Simulation summary

transition-state theory on optB88-vdW//r²SCAN+rVV10 run on bare Ru(0001), reaction RuO4 → RuO3* + O* at a full inhibitor layer of iodoethane (bound by EtI → C2H4* + I* + ½ H2; 2.5 per nm²), 1.57 nm² cell, gas at 10 Pa (remark: not checked against measurements; from a constrained structure, not a true saddle; the inhibitors move aside, over an unknown barrier; with estimated vibrations) finished: decadic logarithm of the reverse reaction rate constant, k in s⁻¹, at 250 °C = 10.4, lg of the reactive collision probability at the surface at 250 °C = 0.0
DFT-PBEsol run on B monomer on Ir(111) (remark: the same calculation in r2SCAN+rVV10 missed its lab check on barriers) finished: ΔE_hop, easy direction = 0.609 eV
transition-state theory with Eckart tunneling on r²SCAN-D4//ωB97X-D3(BJ) run on gas-phase reaction MoOF4 + Si(NH2)4 → Mo(NHSi(NH2)3)(OH)F4, second reactant: a molecular model of an amino group; surface modeled: silicon nitride (remark: not checked against measurements; another of the model's groups binds in the highest saddle, which may lie too low; part of the path wasn't followed, so the barrier may be higher) finished: log10 k at 100 °C (high-pressure limit, k in cm³ molecule⁻¹ s⁻¹) = -25.0, log10 k at 200 °C (high-pressure limit, k in cm³ molecule⁻¹ s⁻¹) = -23.2, log10 k at 300 °C (high-pressure limit, k in cm³ molecule⁻¹ s⁻¹) = -21.9, log10 k at 400 °C (high-pressure limit, k in cm³ molecule⁻¹ s⁻¹) = -21.0
r²SCAN+rVV10 run on clean NiAl(110) slab, F atom (bonded to Ta; one of 3 alike) of intact adsorbed TaF5, adsorbate coverage of 1.08 per nm² finished: interatomic distance between bonded F and Ta atoms = 1.86 angstrom, height along the surface normal, measured from the adsorbate-free slab's topmost heavy atom = 2.9 angstrom
HSE06 ΔSCF run on amorphous Al2O3 on bixbyite In2O3(001), Al atom (bonded to 4 O at 1.75 to 1.81 Å; 2.1 Å from the defect's centre; 2.0 Å into the amorphous Al2O3 from the interface) at an O vacancy (charge +2; 1.2 Å into the amorphous Al2O3 from the interface) in a stack (remark: atoms' shifts narrowly missed their lab check; one small model of the interface; the frozen core made Al's shifts 12% off in test molecules; not converged with the cell's size) finished: ΔE_B(Al 2p) relative to the same atom in the defect-free system = 1.17 eV
HSE06 on r²SCAN geometries run on amorphous indium gallium oxide with an atomic In:Ga ratio of 1:5, In atom (neighbours O at 2.07, 2.10, 2.14 and 2.18 Å; nearest metal Ga at 2.90 Å; 3.94 Å from the defect) with the most spin in its sphere at an O vacancy holding one H (charge 0; as H on metal; the missing O was bonded to 1 In and 2 Ga; nearest metals Ga at 1.8 Å, In at 2.1 Å, Ga at 2.7 Å, Ga at 3.5 Å and Ga at 3.6 Å) (remark: a learned potential made the glass; it may ionize in a larger cell; this form is never the stable one in HSE06) finished: s-projected atomic spin population (PAW sphere) = 0.195 electrons, on-site p spin magnetisation within the PAW radius = 0.055 electrons, atomic d spin population ρ_d within the PAW radius = 0.006 electrons
DFT-r2SCAN run on Si dangling bond (backed by two N and one O) with added F near the interface of Si2N2O on Si(001), d_int = 3.4 Å (in a-Si2N2O, from interface #2) (remark: one site in one model; the site was built around H, so may be tight; a lower structure may be missing; not checked against measurements) finished: passivation energy relative to F2 molecules (negative if exothermic) with the Fermi level at Si midgap = -4.19 eV, passivation reaction energy ΔE_r (products minus reactants, HF source, 1/2 H2 by-product, E_F at mid-gap of Si) = -1.37 eV
LAK + Boltzmann transport with a constant mean free path run on LaAuAl (Pnma, No. 62), r²SCAN geometry, b < c < a setting (remark: not checked against measurements) finished: [ρ(B) − ρ(0)]/ρ(0) (orbital, B ⊥ J, mean of three axes, Bλ = 100 T nm) = 3.1 %, [ρ(B) − ρ(0)]/ρ(0) (orbital, B ⊥ J, mean of three axes, Bλ = 1000 T nm) = 67 %, longitudinal orbital MR (three-axis average, field × mean free path = 100 T nm) = 1.4 %, longitudinal orbital MR (three-axis average, field × mean free path = 1000 T nm) = 28 %